Simulation summary

We ran r²SCAN ΔSCF on an O atom (neighbours Ga at 1.82 Å (which has 4 O), Ga at 1.83 Å (4 O), In at 2.10 Å (5 O)) in InGaZnO4 (amorphous, low density, 5.53 g/cm³) (melt-quench model no. 8, without defects) (remark: not checked against measurements; a learned potential made the glass) and found that its O 1s chemical shift in binding energy, referenced to the average of all O sites in the defect-free film is 0.32 eV.

When an O atom (bonded to 3 Hf at 2.03 to 2.15 Å; 4.4 Å into the monoclinic HfO2(010) from the electrode's outer plane) in a stack of monoclinic HfO2(010) between W(110) electrodes is calculated with PBEsol ΔSCF on r²SCAN geometries (remark: atoms' shifts narrowly missed their lab check; one small model of the interface; the shift's zero is unsure by a few tenths of an eV), the core-level shift (CLS) of O 1s from its mean binding energy in (010)-oriented monoclinic HfO2 between 3 and 5.5 Å from the metal is 0.01 eV, the initial-state term of the O 1s XPS chemical shift, measured from the mean peak position in monoclinic HfO2(010) at a distance of 3 to 5.5 Å from the metal is 0.01 eV and the final-state (screening) contribution to the O 1s binding energy shift with respect to the average in monoclinic HfO2(010) at 3–5.5 Å from the metal is 0.00 eV.

We ran r²SCAN+rVV10 on NiCp2 adsorbed on bare Ir(111) (molecular adsorption, coverage 0.98 nm⁻²) (remark: partly dissociated, with a bond stretched by over 18%) and found that its d_min(Ni_ads-Ir_surf) is 2.46 Å, its d_min(C_ads-Ir_surf) is 2.17 Å, its largest adsorption-induced change in Ni-C bond length is 1.867 Å, its largest change in C-C bond length on adsorption is 0.053 Å and its largest adsorption-induced change in C-H bond length is 0.043 Å.

We ran RPBE-D3//r²SCAN+rVV10 on HCl adsorbed on graphite(0001) (coverage 0.77 per nm², intact) (remark: not checked against measurements) and found that its adsorption energy (negative if bound) is -0.19 eV.

We ran r²SCAN+rVV10//rev-vdW-DF2 on the reaction Ni(CH2CHCH2)(Cp)* → Ni(cyclo[CCHCHCHCH])(CH2CHCH2)* + H* on Ni-terminated δ-Ni2Si(100) (axes b < a < c) (remark: the same calculation in rev-vdW-DF2 missed its lab check; close to its periodic image, so may depend on the cell's size; the barrier may be too low, as DFT didn't follow the whole path) and found that its Ea from the adsorbed reactant is 1.39 eV and its transition-state energy relative to the gas-phase reactant is -2.17 eV.

When the reaction Al* + 3 F* + 2 HNMe2(g) → Al vacancy + AlF(NMe2)2(g) + 2 HF(g) at a top Al atom (originally bonded to 5 F) on glassy AlF3 (surface area of 1.39 nm² per cell) is calculated with ωB97M-V//r²SCAN+rVV10 (remark: r2SCAN+rVV10 missed its lab check on which materials etch; one site of one small amorphous model), the overall reaction energy, normalized per atom removed is 6.15 eV.

We ran rev-vdW-DF2 on the reaction hfac* → CF3CCHC(CF3)O* + O* on Al-terminated θ-CuAl2(001) (hfac: hexafluoroacetylacetonate) (remark: this method missed its lab check; the surface itself rearranges) and found that its Ea from the adsorbed reactant is 0.22 eV.

When a slab model of the orthorhombic Pca21 ZrO2 (001) surface (free-standing, 2 cation layers) (c as polar axis, positive polar surface functionalized with OH⁻ and negative one with H⁺, areal density 1 per 27 Å² each) is calculated with r²SCAN+rVV10 (remark: not checked against measurements; it may have no barrier to the lower form; only metastable), the mean cation–O bond length for 2-coordinate O on the positively polarized surface is 1.99 Å, the average Bader charge of O_2c on the P+ surface is -1.27 e, the mean cation–O bond length for 4-coordinate O on the positively polarized surface is 2.18 Å, the average Bader charge of O_4c on the P+ surface is -1.36 e, the mean metal–OH distance for OH bonded to 2 metal atoms at the positive polar face is 2.27 Å and the avg. Bader partial charge of OH (bound to 2 cations, positive polar surface) is -0.71 e.